Calculated properties

With ωB97X-D3(BJ), we obtain for gaseous Hf(NMe2)3(SMe)⁺ (doublet, cation of: tris(dimethylamido)(methanethiolato)hafnium) a max. bond angle N-Hf-S of 116 degrees.